{"formula": "H-covered Si(110) surface, apart from the reacting sites", "case": "reaction SiH3CH3(g) → SiH3* + CH3* (dissociative adsorption) at two bonded surface atoms (bare Si and bare Si), 1.25 nm² slab cell", "xc": "HSE06-D3(BJ)//r²SCAN+rVV10", "remark": "r2SCAN+rVV10 missed its lab check on barriers", "activation energy with respect to the adsorbed reactant [eV]": 1.29, "ΔE_TS with reactants at infinite separation as reference [eV]": 0.67, "reverse barrier height E_b,rev [eV]": 3.13, "overall activation energy, largest rise from any state to a later one [eV]": 1.29}
{"formula": "amorphous SiO2 with an areal OH density of 4.1 groups/nm²", "case": "reaction O-H* + O-AlMe2* → (O)2AlMe* + CH4 (later ligand exchange; following O-H* + AlMe3 → O-AlMe2* + CH4; the grafted Al is bonded to one O and one OH of the surface), 1.45 nm² slab cell", "xc": "rev-vdW-DF2//r²SCAN+rVV10", "remark": "r2SCAN+rVV10 missed its lab check on barriers; a higher saddle may lie on the way; one patch of a glass that a learned potential made", "barrier height [eV]": 0.55, "reverse activation barrier measured from the adsorbed final state [eV]": 1.55}